DFT results

optB88-vdW//r2SCAN+rVV10 predicts that the reaction Mo(CO)6 → Mo(CO)5* + CO* on bare TiN(100) surface (1.16 nm² periodic slab model) (remark: r2SCAN+rVV10 missed its lab check on barriers; a higher saddle may lie on the way; an unconfirmed saddle) has an activation barrier (from the adsorbed state) of 0.51 eV and a transition-state energy (relative to the separated reactants) of -0.82 eV.
rev-vdW-DF2//r2SCAN+rVV10 gives the reaction O-[C3H9Si]* + MoCl5 → O-MoCl4* + [C3H9Si]Cl at a full inhibitor layer of (dimethylamino)trimethylsilane (bound by SiMe3(NMe2) + H* → SiC3H9* + C2H7N; 3.1 per nm²), less one molecule per cell, on OH-terminated monoclinic HfO2(-111) (2.3 terminal and 2.3 bridging OH nm⁻²) (1.31 nm² periodic slab model) (remark: not checked against measurements; other bonds change too; the reference layer relaxed to a lower form) a transition-state energy (relative to the separated reactants) of -0.23 eV, an activation barrier (from the adsorbed state) of 0.73 eV, a reaction energy (from the separated reactants to the adsorbed products) of -1.95 eV and a reaction energy (from the separated reactants to the separated products) of -1.76 eV.
transition-state theory on HSE06-D3(BJ)//r2SCAN+rVV10 predicts that the reaction Ru(chd)(CO)2* + H2 → Ru(chd)(CO)2(H2) (which leaves the surface) on amorphous Al2O3 with an OH density of 7.2 nm⁻², functionalized through Ru(chd)(CO)3 → Ru(chd)(CO)2* + CO, chd = cyclohexadiene (lateral cell area 1.11 nm², under 10 Pa of gas) (remark: not checked against measurements; one patch of a glass that a learned potential made; the slab has a lower form) has a Arrhenius activation energy of desorption of the gaseous product (250 °C) of 0.79 eV and a log10 of the rate constant of desorption of the gaseous product in s⁻¹ (250 °C) of 9.7.
r2SCAN+rVV10 gives the reaction O-H* + CoCp(CO)2 → O-Co(CO)2* + CpH (CoCp(CO)2 = dicarbonyl(cyclopentadienyl)cobalt) at a full inhibitor layer of (dimethylamino)trimethylsilane (bound by SiMe3(NMe2) + H* → SiC3H9* + C2H7N; 2.8 per nm²), less one molecule per cell, on amorphous SiO2 surface with an OH density of 4.1 nm⁻² (1.45 nm² periodic slab model) (remark: one patch of a glass that a learned potential made; the slab has a lower form) a reacting H-C distance at the transition state of 1.33 Å, a reacting Co-O distance at the transition state of 2.12 Å, a reacting O-H distance at the transition state of 1.30 Å, a reacting Co-C distance at the transition state (shortest of 5) of 1.99 Å and a reacting Co-C distance at the transition state (longest of 5) of 2.63 Å.